Calculated properties

| Crystal | Case | Functional | Remark | (+2/+1) charge transition level above the a-HfO₂ VBM [eV] |
|---|---|---|---|---|
| V_O–H complex near the a-HfO₂/a-SiO₂ interface, model 2 | 1.0 Å into the amorphous HfO2 from interface 1 | HISS | one site in one model; a metastable level in HSE06; the passivant doesn't stay bonded at the defect; its depth differs with its charge; the same calculation in HSE06 missed its lab check | 2.23 |